First-principles data

LaMg$_{3}$Sc$_{2}$ (space group P4/mmm) was studied in DFT-r2SCAN, where its calculated electronic band gap equals 0.0 eV.
Within DFT-PBEsol, InMgNiSc$_{2}$ (space group Cmcm) is found to have a cell volume per atom of 19 Å³/atom.
Within DFT-r2SCAN, Al$_{3}$O$_{7}$P (space group R3m) is found to have a calculated electronic band gap of 6.3 eV.
Within DFT-PBEsol, Ag$_{2}$AuC$_{6}$Na$_{3}$ (space group C2/m) is found to have a bulk elastic modulus of 45 GPa.
Within MACE-MPA-0 (machine-learned potential), PbCd3S2Te2 (space group P3m1) (remark: without LO-TO splitting) is found to have a maximum zone-center phonon frequency (no LO-TO splitting) of 219 cm⁻¹.
Within r2SCAN-L, ordered MgS$_{0.2}$Se$_{0.8}$ (space group Immm) (remark: doubtful) is found to have a CBM effective mass of 0.32 m0.
Within DFT-r2SCAN, CN$_{3}$V$_{4}$ (space group Pmm2) is found to have a volumetric mass density of 6.189 g/cm3, an average nearest-neighbor distance of 2.061 Å, a cell length a of 2.632 Å, a lattice parameter b of 5.511 Å, a c of 4.769 Å and an average V-site bond length (6 nearest neighbors) of 2.064 Å.
CuInSn (space group F-43m) was studied in PET-OMAD-S (machine-learned potential), where its heat of formation equals 0.0 eV atom⁻¹.